{"formula": "Ge(111) surface with 2/3 ML of P and 1/3 ML of Cl at a strain of +1.2%", "xc": "LDA", "remark": "counted from the hydrogen-terminated face", "additional surface stress [N/m]": 2.26}